Within HSE06 on r2SCAN geometries, low-density non-crystalline InGaZnO$_4$ (mass density 5.24 g/cm³) (without defects) (remark: such values missed their lab check; a learned potential made the glass) is found to have a site-averaged absolute NQCC (C_Q) of O-17, mean across 8 quenched structures of 4.25 MHz, an average absolute oxygen-17 quadrupole coupling constant C_Q (smallest of 8 quenched samples) of 4.02 MHz, a mean absolute C_Q(¹⁷O), max. of 8 quenched samples of 4.45 MHz, a scatter (1σ) of the mean size of the quadrupole coupling C_Q of ¹⁷O (over 8 quenched samples) of 0.14 MHz, a mean size of the quadrupole coupling C_Q of ⁶⁷Zn (mean over 8 quenched samples) of 26.3 MHz and a mean size of the quadrupole coupling C_Q of ⁶⁷Zn (lowest of 8 quenched samples) of 23.5 MHz.